β-Si3N4(10-10) with 4.5 NH2 and 4.5 NH per nm², after replacing 4.5 NH2 per nm² by Br, surface area of 1.32 nm² per cell by r2SCAN+rVV10 (remark: from a provisional projection) -> mean Br-Si ICOHP for added Br bonded to 1 Si -6.32 eV, mean ICOBI per Br–Si bond, added Br with 1 Si neighbours 0.85